decomposition of surface-bound CF$_2$ to surface-bound CF and fluorine adatom on Rh(111)
functional: rev-vdW-DF2
F-C distance in the transition state (breaking bond): 1.85 Å
magnitude of the transition state's imaginary frequency (rigid slab): 323 cm-1
net Bader charge on the adsorbate in the transition state: -0.56 e
zero-point correction to the forward barrier: -0.04 eV

decomposition of surface-bound CF$_2$ to surface-bound CF and fluorine adatom on Ru(0001)
functional: rev-vdW-DF2
F-C distance in the transition state (breaking bond): 1.75 Å
magnitude of the transition state's imaginary frequency (rigid slab): 301 cm-1
net Bader charge on the adsorbate in the transition state: -0.69 e
zero-point correction to the forward barrier: -0.03 eV